## chalcopyrite AgGaS2 (space group I-42d)
r2SCAN0 results
onset energy of strong light absorption (abs. coeff. 10/μm): 4.329 eV
reflectance R at λ = 589 nm: 16.49 %
refractive index n (λ = 589 nm): 2.368
extinction coefficient at 589 nm: 0.000
refractive index n (λ = 193 nm): 2.901
extinction coefficient at 193 nm: 1.069
experiment: refractive index = 2.4 (chalcopyrite, mid-infrared)

## Al2 As7 Ga4 In1 (space group R3m, No. 160), on the lattice of InGa4Al2P7
DFT-r2SCAN results
remark: doubtful
electron effective mass m*: 0.34 m0

## ordered Cs$_{0.5}$Rb$_{0.5}$CaSb (space group P4mm, No. 99)
PET-OMat-S (machine-learned potential) results
ΔE$_{f}$: -0.81 eV atom⁻¹

## Ba4 Ga3 Ge1 (space group Pmm2, No. 25)
MS-B86bl results
remark: doubtful: it includes the strain energy of another functional's geometry
ΔE$_{f}$: -0.44 eV atom⁻¹